DFT results

| Crystal | Space group | Method | Magnetic moment per atom [μB per atom] |
|---|---|---|---|
| IrCo<sub>6</sub> | Cmcm, orthorhombic | PBEsol | 1.48 |